{"formula": "bare W(110)", "case": "surface W atom (bonded to 10 W, and to N of the adsorbate; 0.1 Å above the adsorbate-free surface's top heavy atom; one of 2 alike) beside reacted Hf(NMe2)4 (split into C8H23HfN4 (on W) and H (on W)), coverage 0.88 per nm²", "xc": "r²SCAN on r²SCAN+rVV10 geometries", "remark": "other products may be lower", "Bader charge on W in the ground state [e]": 0.14, "W Bader charge (core-hole state, incl. hole charge) [e]": -0.48, "range of initial-state W 4f7/2 core-level shifts among like atoms (max − min) [eV]": 0.12}